1. diamond cubic silicon (Fd-3m), substitutional N impurity adjacent to a substitutional Zn impurity (NSi–ZnSi), total magnetization (μB): 1 for q = 0, 0 for q = -1: DD-r2SCAN (remark: from an extrapolated curve; such barriers missed their lab check, and real ones can be far lower) Marcus capture barrier (electron capture at charge 0) 1.11 eV, classical capture barrier from the configuration-coordinate curves (hole capture at charge -1) 0.07 eV, Marcus capture barrier (hole capture at charge -1) 0.02 eV
2. gaseous GaCp3, name: tris(cyclopentadienyl)gallium: binary-encounter-Bethe (BEB) theory on Hartree-Fock orbitals with an ωB97M-V threshold (remark: not checked against measurements) electron-impact ionization rate coefficient (Maxwellian electrons, kT = 2 eV) 1.8e-15 m³/s, electron-impact ionization rate coefficient (Maxwellian electrons, kT = 3 eV) 1.1e-14 m³/s, electron-impact ionization rate coefficient (Maxwellian electrons, kT = 5 eV) 5.8e-14 m³/s, electron-impact ionization rate coefficient (Maxwellian electrons, kT = 10 eV) 2.6e-13 m³/s